First-principles data

crystal, symmetry, case, functional, M_tot per cell [μB], largest atomic spin magnetic moment [μB]
Rb2SnAs2, Ibam, "Ge substituting for As, 1 in 12", r2SCAN+D3(BJ)-ATM, 1, 0.355
wadsleyite (magnesium orthosilicate), Imma, "B_Si defect, 1/4 substitution", DFT-PBEsol, 1, 0.288
MgSiO3 post-perovskite, Cmcm, "B substituting for Si, 1 in 12", r2SCAN+D3(BJ)-ATM, 1, 0.502
RbCu2Br3, Cmcm, "S substituting for Br (4-fold site), 1 in 12", WC, 0.997, 0.187